DFT results

crystal; symmetry; method; unscreened intraband plasma energy [eV]; lowest bare plasma energy over all polarisations [eV]; position of the lowest plasmon resonance [eV]; −Re(ε)/Im(ε) at a wavelength of 633 nm; absorptance averaged over the solar spectrum in the opaque limit [%]; visible light transmittance of a 10 nm film [%]
Sc3Cu8; C2/m; r²SCAN; 4.02; 2.89; 12.79; 0.21; 42; 33